Simulation summary

We ran HISS on the (010) surface of HgZnSe2 (Cm) (6.2 Å film) and found that its calculated band gap Eg is 2.3 eV.
When Hf5ZrSe8 (P1, #1) is calculated with r2SCAN, the calculated band gap Eg is 0.0 eV.